Calculated properties

The B_Si–Pt_Si pair in diamond cubic Si (charge +1, C3v symmetry, local vibrational mode: the only one, 2-fold degenerate) was studied in r2SCAN, where its isotope shift of the harmonic wavenumber (¹⁰B in place of ¹¹B at the defect's B) equals 22.9 cm-1.
the gas-phase reaction Nb(OiPr)5 → NbH(OiPr)4 + Me2CO was studied in PBE0-D3(BJ) (remark: not checked against measurements), where its reaction enthalpy at 298 K equals 172.6 kJ/mol and its reaction entropy at 298 K and 1 bar equals 194 J/(mol K).
MgO:Be (rock salt, 4 Be_Mg in 16 f.u.) (single SQS, (001) film under -1% biaxial strain, space group P1) was studied in PBEsol (remark: not checked against measurements), where its strain energy relative to the stress-free cell equals 2.9 meV per formula unit and its mean in-plane stress (positive if tensile) equals -2.6 GPa.
Within r2SCAN molecular dynamics, the recoil ejection of F from the surface of fluorinated monoclinic HfO₂(1̄11) at a coverage of 18.3 F nm⁻² (single trajectory, F bonded to 2 Hf atoms of the slab and 0.78 Å lower than the highest atom, given 8.674 eV of kinetic energy along the outward normal, 1.31 nm² supercell, T = 0 K) is found to have a kinetic energy of the F along the normal (at 5.89 fs) of 7.37 eV, a kinetic energy of the F along the normal (at 12.54 fs) of 5.33 eV, a kinetic energy of the F along the normal (at 19.02 fs) of 3.93 eV, a kinetic energy of the F along the normal (at 28.17 fs) of 2.72 eV, a kinetic energy of the F along the normal (at 38.96 fs) of 2.03 eV and a kinetic energy of the F along the normal (at 51.13 fs) of 1.65 eV.
The reaction H2(g) + Cl* → H* + HCl(g) (exchange with a surface group; the two bonds swap partners) at a surface Sn atom next to Ge on Ge(001)-(2×1):Cl (2.56 nm² surface cell) was studied in transition-state theory on HSE06-D3(BJ)//r2SCAN+rVV10 (remark: not checked against measurements), where its log10 of the rate of crossing the barrier in s⁻¹ (from the gas at 1 Torr, per free site, 300 °C) equals -10.4, its log10 of the rate of crossing the barrier in s⁻¹ (from the gas at 1 Torr, per free site, 400 °C) equals -8.3 and its log10 of the rate of crossing the barrier in s⁻¹ (from the gas at 1 Torr, per free site, 500 °C) equals -6.7.
the gas-phase dissociative electron attachment e⁻ + VO(OiPr)2 → VO(OiPr)⁻ + OiPr was studied in B2GP-PLYP-D3(BJ)//ωB97X-D3(BJ) (remark: not checked against measurements), where its thermochemical threshold energy at 0 K equals 3.46 eV.
An O atom (bonded to 1 In, 1 Ga and 2 Zn; 3.94 Å from the defect) at interstitial H (charge -1; as a hydroxyl; nearest metals Zn at 2.6 Å, Ga at 2.7 Å, In at 2.7 Å, Zn at 2.8 Å and Ga at 2.8 Å) in amorphous InGaZnO4 was studied in HSE06 on r2SCAN geometries (remark: such values missed their lab check; a learned potential made the glass; metals trap two of the electrons, and in HSE06 such forms are almost never as stable as charge +1; the sign means little, as η is near 1), where its quadrupole coupling C_Q of ¹⁷O equals -2.50 MHz.
Within DD-r2SCAN, the point defect Pb_Si in β-Si₃N₄ (P6₃/m) (spin state with total moment 0 μB for defect charge 0 and 1 μB for defect charge -1) (remark: one charge is never the lowest (negative U); such barriers missed their lab check, and real ones can be far lower) is found to have a classical capture barrier from the configuration-coordinate curves (electron capture at charge 0) of 0.60 eV and a Marcus capture barrier (electron capture at charge 0) of 0.46 eV.
wurtzite GaN with Ca on 25% of the cation sites and Si on 25% of the cation sites (stress-free, one quasi-random Ga24Ca12Si12N48 cell) was studied in r2SCAN+rVV10 (remark: not checked against measurements), where its static permittivity perpendicular to c (at fixed strain) equals 11.07 and its static permittivity along c (at fixed strain) equals 11.91.
Within transition-state theory on r2SCAN+rVV10, a single Co adatom on Cu(100) with Sn in a quarter of its top layer (remark: not checked against measurements; the adatom is metastable, as it's lower once it enters or rearranges the surface; the added element's arrangement is assumed) is found to have a rate per path of hopping in the easiest direction (25 °C) of 1700 s⁻¹, a rate per path of hopping in the easiest direction (100 °C) of 130000 s⁻¹, a rate per path of hopping in the easiest direction (250 °C) of 2e+07 s⁻¹ and a rate per path of hopping in the easiest direction (400 °C) of 3.1e+08 s⁻¹.
Within r2SCAN-D4//ωB97X-D3(BJ), the gas-phase dissociative electron attachment e⁻ + CoCp(CO)2 → Co(CO)2 + Cp⁻ (remark: not checked against measurements) is found to have a thermochemical threshold energy at 0 K of 2.09 eV.
gaseous OsMe2 (name: dimethylosmium) was studied in CCSD(T)//ωB97X-D3(BJ) (remark: not checked against measurements), where its vertical ionization energy equals 7.56 eV, its adiabatic ionization energy equals 7.54 eV, its vertical electron affinity equals 0.85 eV, its adiabatic electron affinity equals 1.20 eV and its anion vertical detachment energy equals 1.95 eV.